DFT results

DFT (r2SCAN) run on 4H-CSi [P6₃mc], Li-on-C substitution (LiC), 4H phase, k site of the C sublattice, net charge -1, off-center relaxation of Li to a vacancy–interstitial-type geometry finished: minimum principal value of the onsite force-constant tensor Φ_ii of the lithium atom = 5.9 eV/Å², on-site force constant of Li along the intermediate principal axis = 11.8 eV/Å², Li self-force constant along the stiffest principal axis = 11.8 eV/Å²